Computed values

At the PET-MAD-S 1.6 (machine-learned potential) level, Ca2CdF2Se2 (No. 115) shows a formation energy of -2.7 eV per atom.

According to LDA, Hf2MoN6Ti3 (No. 164) (remark: doubtful: it includes the strain energy of another functional's geometry) has a formation energy of -1.9 eV per atom.

According to HSE06, Al2VZr (No. 139) has a formation energy of -0.4 eV per atom.

At the PBEsol level, GaSSbSe3 (No. 1) shows a formation energy of -0.2 eV per atom.

At the r²SCAN level, Al3AsInSb3 (No. 160) shows a formation energy of -0.3 eV per atom.

According to rev-vdW-DF2, Al5AsN3P (No. 44) (remark: doubtful: it includes the strain energy of another functional's geometry) has a formation energy of -0.9 eV per atom.

According to r²SCAN, NiRuW2 (No. 123) has a formation energy of 0.0 eV per atom.

According to r2SCAN+D3(BJ), N2Zr3 (No. 167) has a formation energy of -1.6 eV per atom.

According to HSE06, CdHg2MgSe4 (No. 6) has a formation energy of -0.7 eV per atom.

At the r²SCAN level, YCd2NbO6 (R3) shows a formation energy of -2.5 eV per atom.

At the PET-OMat-S (machine-learned potential) level, CoNiSi2Zr (No. 119) shows a formation energy of -0.8 eV per atom.

At the r²SCAN level, B2NiRh2Sc (No. 66) shows a formation energy of -0.6 eV per atom.

At the r2SCAN+D3(BJ) level, O3Sr2Zn (No. 62) (remark: doubtful: it includes the strain energy of another functional's geometry) shows a formation energy of -2.6 eV per atom.

According to rVV10, S2Se2Sn3Te2 (No. 156) has a formation energy of -0.2 eV per atom.

At the r²SCAN level, TlNaCu2Se2 (P-3m1) shows a formation energy of -0.5 eV per atom.

At the r²SCAN level, Al2CO (No. 166) shows a formation energy of -1.5 eV per atom.